Co1 Rh1 Sr2 (R3m), double counting: fixed, bands: pbesol, kelvin: 300 by PBEsol+DMFT at 300 K with a fixed double counting => proportion of states on the magnetic ions at the poorer edge of the DMFT band gap, defined as 0 if the gap is absent or set by a broad band 0.00 %